Calculated properties

formula & space group & case & theory & result \\
\hline
CaIn₆Ga & P4/mmm, No. 123 & neutral Bᵢ, simulation box of 32 atoms & mTASK & D(E) averaged from about 0.4 eV below to about 0.4 eV above EF 0.369 states/eV per atom \\
Sc₃RhIn₃Sn₂ & P31m, No. 157 & neutral Rh_{Sc}, simulation box of 27 atoms & r2SCAN & D(E) averaged from about 0.4 eV below to about 0.4 eV above EF 0.370 states/eV per atom \\
W₃Cr & Fm3̄m, No. 225 & - & PBEsol & D(E) averaged from about 0.4 eV below to about 0.4 eV above EF 0.613 states/eV per atom \\
BaCa₃Al₈ & Cm, No. 8 & neutral Caᵢ, simulation box of 36 atoms & r2SCAN+SOC & D(E) averaged from about 0.4 eV below to about 0.4 eV above EF 0.462 states/eV per atom \\
HfRhNi2 & P4/mmm & neutral Rh vacancy, 32-atom cell & PBEsol & D(E) averaged from about 0.4 eV below to about 0.4 eV above EF 0.837 states/eV per atom; total magnetization of the cell 0.001 μ_B; largest on-site spin moment 0.000 μ_B \\
Mg6GaAl & P4/mmm & Ge substituting for Al, 1 in 4 & HSE06 & D(E) averaged from about 0.4 eV below to about 0.4 eV above EF 0.351 states/eV per atom \\
Mg₂Au₄Sn & C2/m, No. 12 & neutral V_{Au} (next to 8 Au and 6 Mg), simulation box of 42 atoms & PBEsol & D(E) averaged from about 0.4 eV below to about 0.4 eV above EF 0.299 states/eV per atom \\
CaCoSb₂ & P4/nmm, No. 129 & - & TASK & D(E) averaged from about 0.4 eV below to about 0.4 eV above EF 0.547 states/eV per atom; spin polarisation of the electronic states near the Fermi level -16.87 %; largest on-site spin moment 1.121 μ_B \\
MnFePd2Ni4 & Pmm2 & - & PBEsol & D(E) averaged from about 0.4 eV below to about 0.4 eV above EF 0.885 states/eV per atom; spin polarisation of the electronic states near the Fermi level -22.62 %; largest on-site spin moment 3.368 μ_B \\
MgYGe & I4/mmm, No. 139 & - & HSE06 & D(E) averaged from about 0.4 eV below to about 0.4 eV above EF 0.269 states/eV per atom \\
La₂Ir₄NiGe₃ & P4̄m2, No. 115 & - & BEEF-vdW & D(E) averaged from about 0.4 eV below to about 0.4 eV above EF 0.659 states/eV per atom \\
HfZrTi₂N₄ & R3̄m, No. 166 & W_{Hf}, 1 out of 4 & MS-B86bl & D(E) averaged from about 0.4 eV below to about 0.4 eV above EF 0.376 states/eV per atom \\
ScTiSnN & P3̄m1, No. 164 & - & BEEF-vdW & D(E) averaged from about 0.4 eV below to about 0.4 eV above EF 0.511 states/eV per atom \\
MoPd₆Zn & P4/mmm, No. 123 & - & GAM & D(E) averaged from about 0.4 eV below to about 0.4 eV above EF 0.715 states/eV per atom \\
Fe₁₃Ge₃ & Pm3̄m, No. 221 & - & AM05 & D(E) averaged from about 0.4 eV below to about 0.4 eV above EF 0.916 states/eV per atom; spin polarisation of the electronic states near the Fermi level -26.10 %; largest on-site spin moment 2.528 μ_B \\
Hf₂Si & I4/mcm, No. 140 & Rh_{Si}, 1 out of 8 & r2SCAN+SOC & D(E) averaged from about 0.4 eV below to about 0.4 eV above EF 0.614 states/eV per atom \\
SrMg₄La & F4̄3m, No. 216 & - & r2SCAN+D3(BJ)-ATM & D(E) averaged from about 0.4 eV below to about 0.4 eV above EF 0.756 states/eV per atom \\
AuBiOS & Cmme, No. 67 & Sn_{Bi}, 1 out of 8 & r2SCAN & D(E) averaged from about 0.4 eV below to about 0.4 eV above EF 0.138 states/eV per atom \\
V₅W₁₁ & P4/mmm, No. 123 & - & HSE06 & D(E) averaged from about 0.4 eV below to about 0.4 eV above EF 0.410 states/eV per atom \\
hexagonal Nb₅Si₃ & - & W_{Si}, 8.33% W doping & r2SCAN-L & D(E) averaged from about 0.4 eV below to about 0.4 eV above EF 0.664 states/eV per atom \\
HfNiCuIn & P3̄m1, No. 164 & neutral Hf_{Cu}, simulation box of 32 atoms & TM & D(E) averaged from about 0.4 eV below to about 0.4 eV above EF 0.564 states/eV per atom \\
MgScPtCu & F4̄3m, No. 216 & - & optB88-vdW & D(E) averaged from about 0.4 eV below to about 0.4 eV above EF 0.585 states/eV per atom \\
HfZn₃Ga₃ & R3̄m, No. 166 & - & r2SCAN+SOC & D(E) averaged from about 0.4 eV below to about 0.4 eV above EF 0.269 states/eV per atom \\
Hf₃Zr₄N₇ & R3, No. 146 & S_{N} (site 2 of 3), 1 out of 14 & PBEsol & D(E) averaged from about 0.4 eV below to about 0.4 eV above EF 0.337 states/eV per atom \\